shorted FeCAP made of (001)-oriented Pca21 Hf0.5Zr0.5O2 and Mo(110) electrodes, film 8 cation planes thick, ordered alloying, bcc Mo at the film's in-plane lattice constant, sharp monodomain, cubic fluorite reference for P, Ti monolayer substituting the top electrode's film-side first plane, polarization pointing from the top interface toward the bottom / TASK on r2SCAN+rVV10 geometries (remark: not checked against measurements) / out-of-plane electric field in the film (negative if it opposes the polarization) 3.7 MV/cm
shorted FeCAP made of (001)-oriented Pca21 Hf0.5Zr0.5O2 and W(110) electrodes, 8 cation planes thick, ordered alloy, bcc W strained to fit the film, abrupt single-domain model, polarization relative to cubic fluorite, Ru replacing the metal in the top electrode's first plane, P pointing toward the top interface / RPBE on r2SCAN+rVV10 geometries (remark: not checked against measurements; an electrode reconstructed) / out-of-plane electric field in the film (negative if it opposes the polarization) 4.7 MV/cm
shorted FeCAP made of (001)-oriented Pca21 HfO2 and W(110) electrodes, 8 cation planes thick, bcc W strained to fit the film, abrupt single-domain model, polarization counted from cubic fluorite, with 1 O added for each outermost cation at its top interface, polarized toward the top interface / RPBE on r2SCAN+rVV10 geometries (remark: not checked against measurements) / out-of-plane electric field in the film (negative if it opposes the polarization) 0.1 MV/cm
polar o-phase (Pca21) Hf0.5Zr0.5O2(001) with TaN(110) top and bottom contacts shorted together, thickness: 8 cation planes, alloy: ordered, electrodes: TaN (B1) strained to the film, model: abrupt single-domain, P reference: cubic fluorite / TASK on r2SCAN+rVV10 geometries (remark: not checked against measurements) / out-of-plane electric field in the film (negative if it opposes the polarization) -4.8 MV/cm
a shorted capacitor of wurtzite Ga0.67Sc0.33N (0001) between N-ended ZrN(111) electrodes, 8 cation planes thick, ordered alloy with zigzag chains of the rarer cation, rock-salt ZrN strained to fit the film, abrupt single-domain model / RPBE on r2SCAN+rVV10 geometries (remark: not checked against measurements; an electrode reconstructed) / out-of-plane electric field in the film (negative if it opposes the polarization) -8.0 MV/cm
polar o-phase (Pca21) Hf0.5Zr0.5O2(001) with RuAl(110) top and bottom contacts shorted together, 8 cation planes thick, ordered alloy, CsCl-type RuAl strained to fit the film, abrupt single-domain model, polarization counted from cubic fluorite, with 1/2 O added and 1/2 H added for each outermost cation at its top interface, polarized toward the top interface / r2SCAN+rVV10 (remark: not checked against measurements) / out-of-plane electric field in the film (negative if it opposes the polarization) 1.2 MV/cm
ferroelectric Pca2_1 Hf0.5Zr0.5O2(001) film sandwiched between O-terminated IrO2(100) electrodes under short-circuit conditions, 8 cation planes thick, ordered alloy, rutile IrO2 strained to fit the film, abrupt single-domain model, polarization counted from cubic fluorite, with 1/2 O added and 1/2 H added for each outermost cation at its top interface, polarized toward the top interface / r2SCAN+rVV10 (remark: not checked against measurements; sensitive to spin) / out-of-plane electric field in the film (negative if it opposes the polarization) 0.8 MV/cm
ferroelectric Pca2_1 Hf0.5Zr0.5O2(001) film sandwiched between Ti-terminated TiN(111) electrodes under short-circuit conditions, single-domain ordered alloy with 8 cation layers, abrupt contacts to rock-salt TiN strained to the film's lattice, zero of polarization at cubic fluorite, polarized away from the top contact, where 1/2 N is added per outermost cation / TASK on r2SCAN+rVV10 geometries (remark: not checked against measurements; the film became distorted at an interface) / out-of-plane electric field in the film (negative if it opposes the polarization) -5.3 MV/cm
wurtzite Ga0.67Sc0.33N(0001) film sandwiched between two W(110) electrodes under short-circuit boundary conditions, N = 8 cation planes, ordered supercell with zigzag chains of the less abundant cation, bcc W adapted to the film's in-plane lattice, single domain / LDA on r2SCAN+rVV10 geometries (remark: not checked against measurements; an interface reacted) / out-of-plane electric field in the film (negative if it opposes the polarization) 3.4 MV/cm
shorted FeCAP made of (001)-oriented Pca21 HfO2 and Au(111) electrodes, 8 cation layers thick, fcc Au strained to match the film, abrupt interfaces, single domain, polarization referenced to cubic fluorite / PBEsol on r2SCAN+rVV10 geometries (remark: not checked against measurements; an electrode reconstructed) / out-of-plane electric field in the film (negative if it opposes the polarization) 0.7 MV/cm
tetragonal PbZr0.5Ti0.5O3(001) thin film (space group P4mm) with platinum (001) top and bottom electrodes shorted together, 16 cation planes thick, ending in (Zr,Ti)O2 below and PbO above, ordered alloy, fcc Pt strained to fit the film, abrupt single-domain model, polarized toward the top interface / LDA on r2SCAN+rVV10 geometries (remark: not checked against measurements) / out-of-plane electric field in the film (negative if it opposes the polarization) -0.7 MV/cm
a shorted capacitor of polar (Pca21) ZrO2 (001) between B-ended ZrB2(0001) electrodes, 8 cation planes thick, AlB2-type ZrB2 strained to fit the film, abrupt single-domain model, polarization counted from cubic fluorite / TASK on r2SCAN+rVV10 geometries (remark: not checked against measurements) / out-of-plane electric field in the film (negative if it opposes the polarization) 3.0 MV/cm
a shorted capacitor of wurtzite Al0.86B0.14N (0001) between N-ended TaN(111) electrodes, 8 cation planes thick, ordered alloy with zigzag chains of the rarer cation, rock-salt TaN strained to fit the film, single domain / PBEsol on r2SCAN+rVV10 geometries (remark: not checked against measurements; an electrode reconstructed; an interface reacted) / out-of-plane electric field in the film (negative if it opposes the polarization) 3.6 MV/cm